First-principles data

| Formula | Symmetry | System | Functional | Remark | Result |
|---|---|---|---|---|---|
| MoRh3Al2 | P4/mmm | (110) surface, 4.0 Å film | r2SCAN | - | surface energy 2.38 J/m^2 |
| ordered GaSe$_{0.5}$S$_{0.5}$ | No. 160 | neutral Se antisite on the Ga site (next to 1 Ga and 3 Se), 28-atom host supercell, chemical potentials taken from the elemental phases | rev-vdW-DF2 | doubtful | formation enthalpy 2.97 eV |
| potassium copper iridium hydride (K$_{2}$CuIrH$_{6}$) | No. 164 | neutral missing Ir atom, 60-atom host supercell, chemical potentials taken from the elemental phases | r2SCAN | doubtful: the cell's symmetry or starting geometry may have kept it from a lower structure | formation enthalpy 5.31 eV |
| Ni$_{3}$AsS | No. 26 | - | r2SCAN | - | atomic volume 13.8 Å^3/atom |
| Ga$_{2}$PBi(110) surface | No. 122 | 6.2 Å thick layer | HSE06 | - | CBM depth below vacuum 4.40 eV |
| silver cadmium gallium selenide (AgCd$_{2}$GaSe$_{4}$) | No. 8 | (010)-oriented surface, 10.4 Å thick layer | PBEsol | - | CBM depth below vacuum 4.44 eV |
| tantalum niobium vanadium nitride (Ta$_{2}$Nb$_{3}$V$_{2}$N$_{7}$) | No. 156 | - | PBEsol | - | ΔE$_{f}$ -1.33 eV per atom |
| lead tin selenide (Pb$_{3}$SnSe$_{4}$) | No. 139 | neutral Li in an interstitial position, 32-atom host supercell, chemical potentials taken from the elemental phases | MACE-MPA-0 (machine-learned potential) | - | formation enthalpy -0.73 eV |
| titanium oxide (TiO$_{2}$) | - | (001) thin film, approximately 7 Å thick | HSE06 | - | IP 6.61 eV |
| VAu8 | I4/mmm | (110) surface, 6.2 Å film | r2SCAN | not the ground state | D(E) averaged from about 0.2 eV below to about 0.2 eV above E$_{F}$ 0.349 states/eV per atom; largest on-site spin moment 2.492 μ_B |
| In2GaAlAs4 | P3m1 | neutral In vacancy (site 2 of 2), 32-atom cell, from the pure elements | PBEsol | doubtful | formation enthalpy 2.60 eV |
| CsRb4F5 | C2/m | (100) surface, 11.6 Å film | optPBE-vdW | - | CBM depth below vacuum 1.99 eV |